First-principles data

Q: What does DFT-r2SCAN give for RbScCr2O8 (P-3m1)?
A: The C11 is 92.9 GPa, the C12 is 38.5 GPa, the C13 is 14.5 GPa, the C33 is 33.1 GPa, the C44 is 17.2 GPa and the C14 is 4.4 GPa.

Q: What does DFT-r2SCAN give for Y2Ag3SnS6 (C2/m)?
A: The density of states at the Fermi level with spin-orbit coupling is 0.17 per eV per atom.

Task: estimate the r2SCAN+rVV10 result for CaFeC (P4/nmm).
Answer: d ln M/d ln V 3.56 and hydrostatic bulk modulus 60.8 GPa

Q: What does DFT-r2SCAN give for Sr4Ag2Au5 (P2/m)?
A: The Bader partial charge averaged over Sr sites is 1.43 e, the Bader partial charge averaged over Ag sites is -0.54 e and the Bader partial charge averaged over Au sites is -0.92 e.

Q: What does r2SCAN+rVV10 give for Hg3PaSe2Br6 (C2/m)?
A: The Bader partial charge averaged over Hg sites is 0.41 e, the Bader partial charge averaged over Pa sites is 2.41 e, the Bader partial charge averaged over Se sites is -0.25 e and the Bader partial charge averaged over Br sites is -0.52 e.

Q: What does DFT-r2SCAN give for SrPdPtSi2 (I-4m2)?
A: The (ρλ)_max (worst transport axis) is 13.9 ×10⁻¹⁶ Ω m².

Q: What does DFT-r2SCAN give for SiO2 (Imma)?
A: The Bader volume averaged over Si sites is 2.7 Å3 and the Bader volume averaged over O sites is 18.4 Å3.

Task: estimate the DFT-r2SCAN result for DyCo2In (Pmma).
Answer: formation energy per atom -0.31 eV per atom